According to GGA-PBEsol, the (111) surface of In3Sn (space group Pm-3m) (8.1 Å thick layer) (remark: doubtful) has a D(E) averaged from about 0.2 eV below to about 0.2 eV above E_F of 0.401 states/eV per atom.
At the HSE level, the (010) surface of Nb2Ta (space group Cmmm) (20.8 Å thick layer) shows a computed band gap of 0.00 eV.